With r2SCAN, we obtain for Al9Mn3Y2Ca4(201) (C2/m) a surface energy of 1.14 J/m².
Calculations on Ti2ON2 (Ibca) with r²SCANh yield a calculated band gap of 1.73 eV.
Calculations on Rh5NiCa2B2 (P4/mbm) with PBEsol yield a formation energy of -0.41 eV per atom.
With r²SCAN+U+rVV10, we obtain for Bi2CoSnO6 (P21/c) a volume of 13.1 Å³ per atom.
Calculations on IrOsTa (Cmmm) with r2SCAN yield a bulk modulus of 328 GPa.
Calculations on ZrGa2O3 (P2_1/c) with PET-MAD, harmonic, on a structure that the potential relaxed and DFT didn't yield a lowest optical phonon at Γ (negative if imaginary) by a learned potential of -9 cm⁻¹, a highest phonon at Γ without the LO shift by a learned potential of 799 cm⁻¹, a lowest phonon among the waves that double the cell (negative if imaginary) by a learned potential of -32 cm⁻¹, a most imaginary phonon (negative, or 0 if there is none) by a learned potential of -32 cm⁻¹ and a top of the phonon spectrum by a learned potential of 799 cm⁻¹.
Calculations on W4YB (C2/m) with r2SCAN yield a density of 13.67 g/cm³, an energy above competing phases of 69 meV/atom, a cohesive energy of 7.13 eV/atom and a states at Fermi level of 0.45 per eV per atom.
Calculations on Sr2BC5 (C2) with r²SCAN+rVV10 yield a density of 3.14 g/cm³, an energy above competing phases of 32 meV/atom, a cohesive energy of 6.29 eV/atom and a states at Fermi level of 0.10 per eV per atom.